Compound, Functional, Remark, ΔE_rxn (species adsorbed separately) [eV]
formation of cyclo[CH(O)CHCHCHCHCH]* and H* from cyclo[CH(O)CHCHCH2CHCH]* on the Rh(100) facet, rev-vdW-DF2, not checked against measurements, -0.42